DFT results

| compound | case | method | result |
|---|---|---|---|
| Ge-doped Pca21 ZrO2, 6.25% of cation sites, with (010)-layered dopants occupying adjacent cation planes in sequence | supercell of Zr30Ge2O64, σij = 0 for all components | r²SCAN+rVV10 | ECN of Ge 4.8; d_mean(Ge), bond length 1.868 angstrom; ECN of Zr 6.5; d_mean(Zr), bond length 2.135 angstrom; ECN of O 3.1; d_mean(O), bond length 2.110 angstrom |
| germanium-doped tetragonal-phase Hf0.5Zr0.5O2 (P42/nmc), doping level 6.25% of cation sites | polar-phase (001) in-plane lattice, ε∥ = -2%, this phase in its lowest-energy epitaxial orientation, single quasirandom Hf15Zr15Ge2O64 supercell | r²SCAN+rVV10 | ECN of Ge 4.0; d_mean(Ge), bond length 1.793 angstrom; ECN of Hf 6.6; d_mean(Hf), bond length 2.123 angstrom; ECN of Zr 6.7; d_mean(Zr), bond length 2.133 angstrom |